DFT results

[PET-OMat-S (machine-learned potential)] Hg2SSe2Zn [Cmc21]: lowest optical-branch frequency at the BZ center (negative for an imaginary mode) = 23.71 cm^-1, average κ_L at 300 K = 0.732 W/(m K), orientation-averaged phonon thermal conductivity at 300 K for isotopically pure material = 0.734 W/(m K)
[B1WC] InAlBAs3 [Pmn21]: computed min. direct gap = 1.156 eV
[GGA-PBEsol] BrH4ILi2O2 [Pmm2], -1% strain applied along the [001] axis: energy difference ΔE with respect to the unstrained lattice = 0.187 meV atom⁻¹, stress along the uniaxial loading direction (positive for tension) = -0.349 GPa
[r²SCAN] Hf2Pt3Zn3Zr [Amm2]: volume = 17.2 Å3/atom
[PET-MAD-S 1.6 (machine-learned potential)] As2In6P3Sb [P3m1]: elastic constant C44 = 21.93 GPa, Poisson's ratio ν_H in the Hill approximation = 0.303, estimated Vickers hardness (empirical correlation) = 3.952 GPa, longitudinal wave speed c_L in a polycrystal = 4.218 km/s, transverse elastic wave velocity in the polycrystal = 2.243 km/s, Θ_D (elastic) = 245.7 K
[GGA-PBEsol] AgGeInSTe3 [P1] (remark: doubtful): static relative permittivity = 14.2
[HSE] bcc V, -0.75% strain applied along the [111] axis (remark: doubtful: the average over energy may be far from the value at the Fermi level itself, and can even change the other way): near-Fermi-level density of states (DOS, window half-width ≈ 0.2 eV) = 1.312 states/eV per atom
[PET-OMat-S+D3(BJ) (machine-learned potential)] CdMgTe4Zn2 [P3m1]: elastic constant C44 = 12.85 GPa, Poisson's ratio ν_H in the Hill approximation = 0.336, longitudinal wave speed c_L in a polycrystal = 3.487 km/s, transverse elastic wave velocity in the polycrystal = 1.733 km/s, Θ_D (elastic) = 184.3 K
[DFT-LDA] Cu3Au-type InPt3, +3.6% strain applied along the [001] axis: lowest optical-branch frequency at the BZ center (negative for an imaginary mode) = 90.95 cm^-1
[r²SCAN] Al3Ru2 [P-3m1]: lowest optical-branch frequency at the BZ center (negative for an imaginary mode) = 151.6 cm^-1
[r²SCAN] InO4Rb2Tl [P2/m], (010) in-plane biaxial strain of -2%: cell parameter a = 5.803 Å, b-axis lattice constant = 3.470 Å, length of lattice vector c = 6.564 Å, mass density = 7.283 g/cm^3, mean distance to the closest neighbouring atom = 2.367 Å, minimum first-shell distance around In = 2.181 Å
[WC] CuGeF6 [P-1], -0.5% biaxial strain in the (001) plane: maximum local spin moment = 0.721 μ_B